crystal; space group; system; method; remark; result
(010) barium metavanadate surface; C222, No. 21; -; band alignment (HSE06, as a correction to r²SCAN); a learned potential puts a cut that couldn't be used 0.23 J/m² lower; "barrier for electrons from cubic SiC by HSE06 -0.47 eV; barrier for holes from cubic SiC by HSE06 2.75 eV; limiting barrier from cubic SiC by HSE06 at the most stable face -0.47 eV"
(11-22) NdHfSbO6 surface; P312, No. 149; -; band alignment (HSE06, as a correction to r²SCAN); "about 1.9 eV more on a face of like energy; 4f levels left out"; barrier for electrons from cubic SiC by HSE06 1.85 eV
LuVO4; C2/m; (110) surface; band alignment (HSE06, as a correction to r²SCAN); -; "barrier for electrons from cubic SiC by HSE06 1.49 eV; barrier for holes from cubic SiC by HSE06 1.10 eV; limiting barrier from cubic SiC by HSE06 at the most stable face 1.10 eV"
AlTaO4; Pbcn; (001) surface; band alignment (HSE06, as a correction to r²SCAN); -; "barrier for electrons from cubic SiC by HSE06 0.40 eV; barrier for holes from cubic SiC by HSE06 2.36 eV; limiting barrier from cubic SiC by HSE06 at the most stable face 0.40 eV"
InAlO3; C2/m; (100) surface, against: SiC; band alignment (HSE06, as a correction to r²SCAN); -; "barrier for electrons from cubic SiC by HSE06 1.10 eV; barrier for holes from cubic SiC by HSE06 1.02 eV; limiting barrier from cubic SiC by HSE06 at the most stable face 1.02 eV"
(010) Tb(SeO3)Cl surface; Pnma, No. 62; -; band alignment (HSE06, as a correction to r²SCAN); "about 0.4 eV less on a face of like energy; 4f levels left out"; barrier for electrons from cubic SiC by HSE06 2.13 eV
(111) ordered Hf0.875Ti0.125O2 surface; P-1, No. 2; -; band alignment (HSE06, as a correction to r²SCAN); -; "barrier for electrons from cubic SiC by HSE06 1.09 eV; barrier for holes from cubic SiC by HSE06 1.35 eV; limiting barrier from cubic SiC by HSE06 at the most stable face 1.09 eV"
(110) monoclinic indium vanadate surface; C2/m, No. 12; -; band alignment (HSE06, as a correction to r²SCAN); -; "barrier for electrons from cubic SiC by HSE06 1.17 eV; barrier for holes from cubic SiC by HSE06 1.28 eV; limiting barrier from cubic SiC by HSE06 at the most stable face 1.17 eV"
(111) Ba2ZnTeO6 surface; Fm-3m, No. 225; -; band alignment (HSE06, as a correction to r²SCAN); -; "barrier for electrons from cubic SiC by HSE06 1.35 eV; barrier for holes from cubic SiC by HSE06 -0.82 eV; limiting barrier from cubic SiC by HSE06 at the most stable face -0.82 eV"